Calculated properties

Compound, Symmetry, System, Method, Remark, Result
surface dissociation step H₂(ad) → 2 H(ad) on rhodium(211) with a pre-existing chlorine coverage of 5.6 atoms per nm², -, lateral cell area: 1.07 nm², RPBE//rev-vdW-DF2, -, "activation barrier relative to the adsorbed reactant 0.04 eV; activation barrier for the back reaction starting from separately adsorbed products 0.48 eV; transition-state energy referenced to the vapor-phase reactant 0.03 eV; ETS(covered) − ETS(clean), both relative to the gas phase 0.38 eV"
transition state for the gas-phase ligand-exchange reaction NbI₅ + TiCl₄ → NbClI₄ + TiCl₃I, -, "S = 0 pathway, step 1 of 2", ωB97X-D3(BJ), -, absolute value of the imaginary frequency 22 cm-1; sum of Hirshfeld charges on the atoms of the first reactant -0.01 e
"N₂O/Cl/Si₀.₅Ge₀.₅(100)-(2×1) with 1 ML Cl, i.e. one Cl per surface dimer atom", -, "non-dissociative adsorption, θ = 0.82 nm⁻²", r2SCAN+rVV10, "not checked against measurements; one random arrangement of the alloy; at best metastable, as a reacted form is lower in r2SCAN+rVV10", adsorption energy E_ads (negative = exothermic) -0.25 eV
α-Ga₂O₃, -, "substitutional P on the O site, defect charge +5, off-center P resembling an interstitial next to a vacancy, scattering by free carriers excluded, 1e20 defects per cm³, mean over crystal directions", r2SCAN + T-matrix and Boltzmann transport, this method missed its lab check on dopants that give free carriers; the defect's scattering is probably a little low, lattice thermal conductivity at 300 K with a boundary scattering length of 20 nm 4.34 W m-1 K-1; lattice thermal conductivity at 300 K with a boundary scattering length of 100 nm 5.84 W m-1 K-1; lattice thermal conductivity at 300 K with a boundary scattering length of 1000 nm 8.15 W m-1 K-1
AlCl₃* dissociation to AlCl₂* + Cl* on the (110) face of Al-terminated Al₃Ta carrying 3.6 N(CH₃)₂ per nm², -, lateral cell area: 1.4 nm², rev-vdW-DF2, "this method missed its lab check on clean surfaces' barriers; no saddle, and the path may rise further", "forward barrier on the proposed reaction coordinate, measured from the adsorbed reactant 0.89 eV; maximum energy along the proposed reaction path, relative to the gas-phase reactant -0.89 eV"
Cl_ad on the Se-terminated surface of free-standing monolayer WSSe (Janus 2H), -, -, HSE, not checked against measurements, formation energy of the neutral defect relative to gas-phase Cl₂ 0.66 eV
alpha-cristobalite SiO₂ (101) surface carrying 4.9 × 10¹⁴ NH₂/cm², -, "band of the antisymmetric N-H stretch of weakly hydrogen-bonded NH2 bonded to Si (2 modes per cell) at the reacting site after the step N-H* + HfCl4 → N-HfCl3* + HCl, A_cell = 1.6 nm²", rev-vdW-DF2, one of several forms of this termination; the product may have lower forms, average length of the stretching bonds 1.022 Å
AbC BcA-stacked parallel CdCl₂-on-SnSe₂ heterobilayer, -, "sites labeled bottom to top, uppercase for anions and lowercase for cations, strained to the same lattice parameter", DFT-LDA, not checked against measurements, VBM relative to the vacuum level above -6.020 eV; vacuum-aligned CBM (top-side vacuum reference) -5.365 eV
α-quartz GeO₂, P3₁21, "complex of substitutional N on the O site and substitutional Al on the Ge site, ground-state structure at each charge state q", r²SCAN, the pair may not be bound; the supercell may bias an open shell's anisotropy; not checked against measurements, "lowest principal elastic dipole moment at charge -1 and EF = Ev (positive sign: defect expands the lattice) -0.7 eV; intermediate principal double-force moment of the defect (elastic dipole, positive = expansive), charge -1, Fermi level at the top of the valence band 0.3 eV; largest principal elastic dipole component, q = -1, Fermi level referenced to and set at the VBM (positive sign for lattice dilation) 2.9 eV"
second transition state in the aqueous cleavage of the B-O bond of B(OH)2-OSi(OH)3 (a cluster model of borosilicate glass) by acid hydrolysis with H3O⁺, -, "6 further explicit waters, etchant at 1 mol/L, associative path; at this point: 2 H transfers", B3LYP-D4/C-PCM, -, B–O_LG distance (LG: leaving group) 1.534 Å; absolute value of the imaginary frequency 509 cm-1
tetragonal ZnMgSe₂, P4̄m2, "substitutional Co on the Mg site, alloy with an ordered atomic arrangement", r2SCAN+rVV10 with HSE06 band edges, this method missed its lab check, upper limit of the stable charge-state range 1 e; lowest stable defect charge state -1 e
gaseous Ru(EtCp)(CO)2, -, name: dicarbonyl(ethylcyclopentadienyl)ruthenium, G0W0@ωB97X-D3(BJ)//ωB97X-D3(BJ), not checked against measurements, "binding energy of occupied level 1, counted from the highest, with levels of like energy grouped 7.0 eV; binding energy of occupied level 2, counted from the highest, with levels of like energy grouped 8.0 eV; binding energy of occupied level 3, counted from the highest, with levels of like energy grouped 8.3 eV; binding energy of occupied level 4, counted from the highest, with levels of like energy grouped 8.5 eV; binding energy of occupied level 5, counted from the highest, with levels of like energy grouped 9.0 eV; binding energy of occupied level 6, counted from the highest, with levels of like energy grouped 9.3 eV"
clean silicon (111) surface with its 2×2 adatom–rest-atom reconstruction, -, "surface Si atom (bonded to 3 Si, and to Cl of the adsorbate; 0.2 Å above the adsorbate-free surface's top heavy atom) beside reacted SiCl4 (split into Cl3Si (on Si) and Cl (on Si)), adsorption density 0.65 nm⁻²", PBEsol ΔSCF on r2SCAN+rVV10 geometries, "its lab check passed, but had no case like this; the real surface's full reconstruction is left out; other products may be lower", binding energy Eb of the silicon 2p3/2 level with respect to the vacuum level of the surface without adsorbates (calibrated to one measured line) 105.13 eV; EB(Si 2p3/2) − EB(substrate Si 2p3/2) 0.90 eV
HfO2, -, "recoiling O atom, monoclinic baddeleyite structure, axes a < b < c, β = 99°, bonded to 3 Hf, 192-atom cell at 0 K, kicked about 3° off [001], 69° from pointing at a bonded neighbour, on a line that passes 1.0 Å from the O atom 2.6 Å ahead", r2SCAN molecular dynamics, "this method missed its lab check in oxides; may be off, as a trajectory didn't conserve energy well; from the kinematics of one head-on collision with a free atom", threshold H ion energy for any lasting displacement damage 106 eV; threshold He ion energy for any lasting displacement damage 37.0 eV; threshold B ion energy for any lasting displacement damage 24.6 eV; threshold F ion energy for any lasting displacement damage 23.9 eV; threshold Ar ion energy for any lasting displacement damage 29.0 eV; threshold As ion energy for any lasting displacement damage 40.9 eV
amorphous In-Zn oxide (In:Zn = 1:3), -, "Zn atom (neighbours O at 1.88, 1.90 and 1.93 Å; nearest metal Zn at 2.95 Å; 2.45 Å from the defect) at an O vacancy (charge +2; the missing O was bonded to 4 Zn; nearest metals Zn at 1.9 Å, Zn at 2.1 Å, Zn at 2.4 Å, Zn at 2.9 Å and Zn at 2.9 Å)", LAK ΔSCF on r2SCAN geometries, "not checked against measurements; a learned potential made the glass; without the cell's charged background, about 0.2 eV higher per unit of positive charge", zinc 2p core-level binding energy minus its mean value in the film without defects 0.62 eV
orthorhombic Si₂CN₄, Aea2, substitutional Co on the C site, r2SCAN with HSE06 band edges, less sure for a partly filled d or f shell; an unsure finite-size correction; the carriers may be the host's own; a charge may not be stable; the host's gap may be too narrow; this method missed its lab check, charge-state transition level (2-/3-) referenced to the VBM 5.36 eV; charge-state transition level (2-/3-) under the CBM 0.41 eV
"peroxyacetic acid oxidation of the Ge-Ge bond in GeH(SiH₃)₂-GeH₃, a cluster model of SiGe, in water", -, "concerted oxidation with 3 additional explicit waters, etchant concentration 1 mol L⁻¹", ωB97M-V/SMD//B3LYP-D4, "this method missed its lab check; the change with temperature is unreliable; B3LYP-D4 and ωB97M-V disagree, so the saddle may be misplaced; probably too high, as this functional overestimates saddles with a long O-O bond; ωB97M-V's barriers for Ge and SiGe are far above those from measured etch rates", log10 of the per-bond transition state theory rate in s⁻¹ at 80 °C in 1 M etchant -10.8
amorphous Ga-Zn-O with Ga:Zn = 5:1, -, "O atom (bonded to 3 Ga at 1.85 to 1.99 Å), defect-free, melt-quenched sample 5", LAK on r2SCAN geometries, such values missed their lab check; a learned potential made the glass, ¹⁷O quadrupolar coupling constant C_Q 5.97 MHz
cubic BAs, F4̄3m, "under (110)[001] shear, all other stress components relaxed", GGA-PBEsol, -, shear stress based on instantaneous area at a shear strain γ of 1.4% 2.10 GPa; shear stress based on instantaneous area at a shear strain γ of 3.5% 5.26 GPa; shear stress based on instantaneous area at a shear strain γ of 7% 10.5 GPa; shear stress based on instantaneous area at a shear strain γ of 10.5% 15.6 GPa; shear stress based on instantaneous area at a shear strain γ of 14% 20.5 GPa; shear stress based on instantaneous area at a shear strain γ of 17.5% 24.9 GPa
"Mg-doped polar orthorhombic (Pca2_1) Hf₀.₅Zr₀.₅O₂ with Mg on 3.12% of cation sites, compensating vacancies on 1.56% and uncompensated vacancies on 1.56% of the O sites", -, "σ = 0, Zr₁₆Hf₁₅MgO₆₂ SQS (one configuration), homogeneous P reversal through Pbcm, O anions traversing the metal planes", HSE06 on r2SCAN+rVV10 geometries, -, calculated band gap Eg (at the transition state) 2.17 eV
reaction SiH3N(CH3)2* → N(CH3)2* + SiH3* on Si-terminated tetragonal MoSi2(112) precovered with 3.6 (Cp) per nm², -, lateral cell area: 1.65 nm², r2SCAN+rVV10//rev-vdW-DF2, "the same calculation in rev-vdW-DF2 missed its lab check on clean surfaces' barriers; the layer rearranges into a higher form than its reference, and a lower one may exist; the search may have missed a lower arrangement of the layer", activation barrier relative to the adsorbed reactant 1.47 eV; transition-state energy referenced to the vapor-phase reactant 1.03 eV
bilayer of α-In2Se3-type In2S3 (fourfold side up) on α-In2Se3-type In2S3 (fourfold side down) in AbBcA AcBbA stacking, -, "P⊥ = 1 GPa, sites bottom → top, anions uppercase", rev-vdW-DF2, "not checked against measurements; a layer's own planes slip at some shifts, so it may keep its form only by symmetry", energy (enthalpy) relative to AbBcA BaCcB stacking 162.55 meV per unit cell; van der Waals gap (distance between facing atomic planes) 3.505 Å
O vacancy near the interface of ZrO₂/SiO₂ on Si(001), -, "0.1 Å deep in a-ZrO₂, measured from interface 3, the 2nd SiO₂/ZrO₂ interface, coordinated by 1 Si and 2 Zr", HSE, one site in one model; shallow levels aren't counted; a lower structure may be missing, "q(EF = E_VBM), Si 2 e; stable defect charge at the n-type limit of the Si gap (EF = E_CBM) 0.00 e"
GaN (0001) slab carrying 0.75 Cl per top Ga, -, "top Ga atom (originally bonded to 3 N and 2 Cl) carrying 2 CH3 (the surface has 2 Cl fewer), A = 1.05 nm² per surface cell", r2SCAN+rVV10, a state may be metastable; the polar slab has an unscreened field, Ga Bader charge 1.37 e; total ligand charge by Bader partitioning -0.67 e; displacement of the Ga atom away from the surface 3.22 Å; bond length from the Ga atom to its nearest bonded surface atom 2.44 Å; number of unbroken bonds between the Ga atom and the surface 2